When a sheet of rhombohedral WSTe in #160 (2-layer slab) is calculated with PBE+D3(BJ) (remark: doubtful), the ionization energy is 3.21 eV.
When the (0001) facet of alpha-quartz SiO2 in #152 (thickness t = 5.5 Å) is calculated with GGA-PBEsol, the ionization energy is 8.31 eV. Experiment gives SiO2 (amorphous) an ionisation energy of 9.4 eV.
We ran LDA on the (11-20) facet of trigonal InGaAlAs3 in #156 (thickness t = 4.1 Å) and found that its ionization energy is 5.44 eV.
We ran GGA-PBEsol on a sheet of WMoSeS2Te (remark: doubtful) and found that its ionization energy is 5.95 eV.